formula; system; theory; remark; result
Rh(111) with adsorbed N2H4; -; rev-vdW-DF2; this method missed its lab check; "chemisorption or physisorption energy (negative if bound) -1.56 eV; E_f (vs. NH3(g), H2(g)) 0.33 eV"
SiMeCl3 adsorbed on β-Si3N4(0001) with 6.0 NH2 and 6.0 NH per nm²; adsorbed without dissociation, 0.67/nm²; RPBE-D3//r²SCAN+rVV10; not checked against measurements; E_slab+ads − E_slab − E_ads,free -0.47 eV
H2O on the 2×1 reconstructed Si(100) surface terminated by one Br per dimer atom; adsorbed without dissociation, 0.85/nm²; r²SCAN+rVV10; not checked against measurements; E_slab+ads − E_slab − E_ads,free -0.31 eV
AlI on Al/Ir-terminated IrAl(110); -; RPBE//rev-vdW-DF2; the same calculation in rev-vdW-DF2 missed its lab check; "chemisorption or physisorption energy (negative if bound) -3.00 eV; energy of formation from Al(s), HI(g) and H2(g) -2.60 eV"
Cu(111) with adsorbed NHNH; -; optB88-vdW//rev-vdW-DF2; the same calculation in rev-vdW-DF2 missed its lab check; "chemisorption or physisorption energy (negative if bound) -0.91 eV; E_f (vs. NH3(g), H2(g)) 2.27 eV"
cyclo[C(CHCH3)CHCHCHCH] adsorbed on Ir(211); -; r²SCAN+rVV10//rev-vdW-DF2; the same calculation in rev-vdW-DF2 missed its lab check; "chemisorption or physisorption energy (negative if bound) -4.53 eV; E_f (vs. CH4(g), H2(g)) 4.81 eV"
HCN adsorbed on Si-terminated C49-TiSi2(021) (axes a < c < b); -; optB88-vdW//rev-vdW-DF2; the same calculation in rev-vdW-DF2 missed its lab check; "chemisorption or physisorption energy (negative if bound) -1.91 eV; reaction energy to form it from the gases CH4, NH3 and H2 1.18 eV"
H2O adsorbed on bare α-Al2O3(1-102); coverage 0.82 per nm², intact; ωB97M-V//r²SCAN+rVV10; -; E_slab+ads − E_slab − E_ads,free -1.54 eV
MoF6 on the 2×1 reconstructed Ge(100) surface terminated by one Cl per dimer atom; adsorbed without dissociation, 0.78/nm²; r²SCAN+rVV10; "not checked against measurements; the gap nearly closes, so it's sensitive to the cell and method"; E_slab+ads − E_slab − E_ads,free -0.31 eV
Cl2 on chlorinated monoclinic HfO2(-111) with 2.3 terminal and 6.9 bridging Cl per nm²; adsorbed without dissociation, 0.76/nm²; r²SCAN+rVV10; not checked against measurements; E_slab+ads − E_slab − E_ads,free -0.32 eV
SnCl4 adsorbed on TiN(111) terminated by a NH monolayer that continues the N sublattice; adsorbed without dissociation, 1.08/nm²; r²SCAN+rVV10; "not checked against measurements; an idealized termination; at best metastable, as a reacted form is lower in r2SCAN+rVV10"; E_slab+ads − E_slab − E_ads,free -1.48 eV
H2O/chlorinated rutile-TiO2(110) (Cl_t 2.6 nm⁻², Cl_br 2.6 nm⁻²); adsorbed without dissociation, 0.87/nm²; HSE06-D3//r²SCAN+rVV10; "not checked against measurements; depends on the slab's thickness"; E_slab+ads − E_slab − E_ads,free -1.28 eV